Dy2O2(CN2) in P-3m1 was studied in DFT (r2SCAN), where its volumetric mass density equals 6.80 g/cm3 and its decomposition energy (negative if stable) equals -71 meV atom⁻¹.

Within r²SCAN+rVV10, Ag2HgGeTeSe3 in Cm is found to have a volumetric mass density of 6.53 g/cm3, a decomposition energy (negative if stable) of 30 meV atom⁻¹ and a cohesive energy (E_coh) of 2.90 eV/atom.

Within DFT (r2SCAN), GeO in P212121 is found to have a volumetric mass density of 4.77 g/cm3, a decomposition energy (negative if stable) of 190 meV atom⁻¹ and a cohesive energy (E_coh) of 4.53 eV/atom.

Y2Re3Ru in P63/mmc was studied in DFT (r2SCAN), where its volumetric mass density equals 12.64 g/cm3, its decomposition energy (negative if stable) equals 3 meV atom⁻¹, its cohesive energy (E_coh) equals 6.45 eV/atom and its DOS at the Fermi level equals 1.03 per eV per atom.

Li2PtGa in F-43m was studied in DFT (r2SCAN), where its volumetric mass density equals 8.51 g/cm3, its decomposition energy (negative if stable) equals -46 meV atom⁻¹, its cohesive energy (E_coh) equals 3.61 eV/atom and its DOS at the Fermi level equals 0.33 per eV per atom.

In4Te3Se in P2/c was studied in r²SCAN+rVV10, where its volumetric mass density equals 6.73 g/cm3, its decomposition energy (negative if stable) equals 68 meV atom⁻¹, its cohesive energy (E_coh) equals 3.02 eV/atom and its DOS at the Fermi level equals 0.46 per eV per atom.

Within DFT (r2SCAN), LaTiSbO6 in P312 is found to have a volumetric mass density of 5.48 g/cm3, a decomposition energy (negative if stable) of 8 meV atom⁻¹ and a cohesive energy (E_coh) of 5.98 eV/atom.

Within DFT (r2SCAN), ordered CuIn0.5Ga0.5S2 in I-4 is found to have a volumetric mass density of 4.59 g/cm3, a decomposition energy (negative if stable) of 4 meV atom⁻¹ and a cohesive energy (E_coh) of 3.78 eV/atom.